* scheelite-type ZnSrF4, yttrium-for-strontium substitution: r2SCAN with HSE06 band edges transition level above valence band (+1/0) 6.33 eV, transition level below conduction band (+1/0) 1.27 eV
* (110) Al7Fe2MgLa surface in Pbam, terminated by Fe over Al and, on the other side, terminated by Al over MgFeAl: DFT (r2SCAN) mean surface energy 1.45 J/m², mean tensile surface stress averaged over directions 0.8 N/m
* Ca4(CN2)N2 in Pnma, (101) surface, ending in Ca over N, N (out of CN), Ca, C (out of CN) and N, from the bulk band edges: DFT (r2SCAN) ionization potential 2.78 eV
* IrO2 in P4_2/mnm, Al as a dilute alloying solute: DFT (r2SCAN) (remark: it replaces Ir; with a chemical potential of -0.65 eV for the replaced atom) heat of solution from its element -6.28 eV